Simulation summary

Q: What does DFT (PBEsol) give for B2 GdAl?
A: The lattice constant a is 3.582 Å, the density is 6.656 g/cm³, the mean distance to the nearest neighbour is 3.102 Å and the shortest distance between two atoms is 3.102 Å.
In experiments on it, a = 3.721 Å (CsCl type, X-ray diffraction) and the density is 5.937 g/cm³ (cubic, X-ray density).

Task: estimate the r2SCAN meta-GGA result for Tl substituting for In (site 1 of 2) in In3GaAl2Sb6 (P2) (1 in 6).
Answer: lattice constant a 6.360 Å, lattice constant b 6.390 Å, lattice constant c 10.03 Å, mean distance from the doped site to its 4 nearest neighbours 2.856 Å and change in volume per atom 0.461 %

Task: estimate the r2SCAN meta-GGA result for Y₆Zn₅Sn (Immm, orthorhombic).
Answer: lattice constant a 5.087 Å, lattice constant b 7.195 Å and lattice constant c 15.30 Å

Task: estimate the r2SCAN meta-GGA result for CrNi₅Cu₂ (I4/mmm, tetragonal).
Answer: lattice constant a 3.536 Å and lattice constant c 14.00 Å

Task: estimate the r2SCAN meta-GGA result for Ga incorporated on the Ir sublattice (GaIr) in rutile iridium(IV) oxide (1-in-8 replacement).
Answer: lattice constant a 4.506 Å, lattice constant c 3.155 Å, mean distance from the doped site to its 6 nearest neighbours 1.973 Å and change in volume per atom -0.816 %

Task: estimate the HSE06 hybrid DFT result for Ir incorporated on the Sr sublattice (IrSr) in tetragonal strontium molybdate(VI) (1-in-4 replacement).
Answer: lattice constant a 5.470 Å, lattice constant c 12.01 Å, mean distance from the doped site to its 8 nearest neighbours 2.539 Å and change in volume per atom 1.319 %

Task: estimate the r2SCAN meta-GGA result for Cd₄HgTe₅ (Cm, monoclinic).
Answer: lattice constant a 15.38 Å, lattice constant b 4.643 Å and lattice constant c 11.36 Å

Q: What does r2SCAN meta-GGA give for SnGe3 (I-42d)?
A: The lattice constant a is 5.910 Å, the lattice constant c is 11.76 Å, the density is 5.444 g/cm³, the mean distance to the nearest neighbour is 2.515 Å and the shortest distance between two atoms other than H is 2.472 Å.